Relaxed structures from a DFT study of interstitial C at the Σ5 (310)[001] symmetric tilt grain boundary in θ-CuAl2

They can include metastable forms and reference structures, such as a clean host or a free molecule. Learned potentials proposed many of the starting structures, and made any amorphous part.

A slab (Al112CCu56), relaxed in r2SCAN with the first 28 atoms held:
169
Lattice="9.5995 0 0 -2.3999 9.4891 0 0 0 38.23" pbc="T T F"
Cu -1.171 4.779 16.171
Cu 1.175 4.779 16.171
Cu 3.628 4.779 16.171
Cu 5.974 4.779 16.171
Al 2.402 2.585 16.505
Al 7.201 2.585 16.505
Al 0.002 8.845 16.641
Al 4.801 8.845 16.641
Al 0.002 6.408 18.136
Al 4.801 6.408 18.136
Cu 1.198 1.093 18.152
Cu 3.605 1.093 18.152
Cu 5.998 1.093 18.152
Cu 8.405 1.093 18.152
Al 0.002 3.423 18.158
Al 4.801 3.423 18.158
Al 2.402 5.254 18.166
Al 7.201 5.254 18.166
Al 2.402 8.339 18.163
Al 7.201 8.339 18.163
Al 0.002 8.835 19.67
Al 4.801 8.835 19.67
Al 2.402 2.576 19.808
Al 7.201 2.576 19.808
Cu -1.171 4.767 20.154
Cu 1.176 4.767 20.154
Cu 3.628 4.767 20.154
Cu 5.975 4.767 20.154
Al 2.415 0.138 6.517
Al 7.213 0.142 6.518
Al 0.012 6.915 6.592
Al 4.81 6.917 6.592
Cu -1.176 4.748 6.796
Cu 1.204 4.749 6.794
Cu 3.623 4.748 6.795
Cu 6.003 4.749 6.792
Al 2.416 8.761 7.14
Al 7.214 8.763 7.139
Al 0.012 2.617 7.188
Al 4.812 2.616 7.184
Al 2.415 6.342 8.29
Al 7.214 6.343 8.288
Al 2.412 3.213 8.35
Al 7.21 3.213 8.35
Cu 1.216 0.977 8.628
Cu 3.606 0.977 8.627
Cu 6.016 0.978 8.628
Cu 8.406 0.977 8.629
Al 0.017 5.063 9.025
Al 4.818 5.064 9.024
Al 0.013 8.247 8.977
Al 4.813 8.249 8.978
Al 0.005 2.601 10.168
Al 4.805 2.601 10.168
Al 2.413 8.93 10.277
Al 7.212 8.93 10.277
Cu -1.188 6.697 10.548
Cu 1.218 6.698 10.549
Cu 3.612 6.697 10.548
Cu 6.019 6.697 10.548
Al 2.414 4.451 10.76
Al 7.213 4.45 10.76
Al 2.409 1.225 10.88
Al 7.208 1.225 10.88
Al 0.01 5.126 12.144
Al 4.809 5.127 12.144
Al 0.009 8.323 12.116
Al 4.809 8.323 12.115
Cu 1.208 2.884 12.4
Cu 3.604 2.884 12.404
Cu 6.007 2.884 12.401
Cu 8.403 2.884 12.404
Al 0.004 0.636 12.689
Al 4.805 0.637 12.689
Al 2.413 6.974 12.779
Al 7.213 6.974 12.779
Al 2.4 4.539 13.942
Al 7.2 4.538 13.943
Al 7.205 1.349 14.065
Al 2.404 1.35 14.065
Cu -1.193 8.602 14.369
Cu 1.201 8.599 14.369
Cu 3.606 8.602 14.369
Cu 6.001 8.598 14.369
Al 0.001 6.338 14.54
Al 4.802 6.338 14.54
Al 0.003 3.155 14.627
Al 4.803 3.155 14.629
Al 0.001 0.77 15.908
Al 4.799 0.769 15.909
Al 2.402 6.983 15.892
Al 7.201 6.984 15.893
Al 0.002 0.754 20.407
Al 4.797 0.756 20.406
Al 2.398 6.971 20.437
Al 7.202 6.974 20.432
Al 0.002 3.143 21.686
Al 4.807 3.141 21.682
Al -0.002 6.322 21.788
Al 4.798 6.327 21.779
Cu 3.603 8.589 21.946
Cu 5.997 8.586 21.948
Cu -1.194 8.585 21.957
Cu 1.197 8.587 21.957
Al 2.4 1.332 22.241
Al 7.2 1.331 22.251
Al 2.404 4.519 22.379
Al 7.202 4.528 22.383
Al 2.405 6.951 23.54
Al -0.001 0.621 23.622
Al 4.801 0.616 23.637
Al 7.208 6.961 23.552
Cu 1.204 2.853 23.907
Cu 3.605 2.851 23.892
Cu 6.008 2.856 23.908
Cu 8.405 2.865 23.91
Al 0.002 5.107 24.168
Al 4.804 5.105 24.16
Al 0.005 8.309 24.218
Al 4.804 8.313 24.201
Al 2.413 1.221 25.468
Al 7.212 1.217 25.453
Al 2.413 4.439 25.495
Al 7.205 4.441 25.523
Cu -1.195 6.687 25.807
Cu 1.196 6.67 25.777
Cu 3.601 6.684 25.766
Cu 6.006 6.687 25.777
Al 4.803 2.582 26.137
Al 2.378 8.918 26.066
Al 7.228 8.932 26.051
Al 0.016 2.582 26.155
Al -0.01 5.021 27.338
Al 4.812 5.018 27.283
Al 4.804 8.273 27.349
Al 0.012 8.198 27.476
Cu 1.227 0.947 27.749
Cu 3.597 0.96 27.747
Cu 6.005 0.984 27.709
Cu 8.413 0.971 27.694
Al 2.387 3.208 27.877
Al 7.208 3.206 27.929
Al 7.179 6.329 28.015
Al 2.38 6.363 27.985
Al 2.419 8.76 29.188
Al 7.198 8.79 29.203
Al -0.018 2.539 29.3
Al 4.764 2.51 29.308
Cu 1.203 4.714 29.535
Cu 3.603 4.779 29.476
Cu 5.98 4.707 29.59
Cu 8.393 4.716 29.586
Al 4.788 7.01 29.654
Al 0.037 6.9 29.857
Al 7.23 0.548 29.958
Al 2.537 0.793 30.135
Al 7.256 6.366 30.989
C 3.652 2.268 31.086
Al 7.269 3.01 31.067
Al 2.38 6.199 31.129
Al 1.881 3.196 31.312
Cu 1.245 8.411 31.386
Cu -1.156 8.539 31.356
Cu 3.612 8.359 31.465
Cu 6.036 8.422 31.474
Al -0.048 1.173 31.675
Al 4.753 3.866 31.707
Al 5.083 1.077 31.788
Al 4.834 6.392 32.352
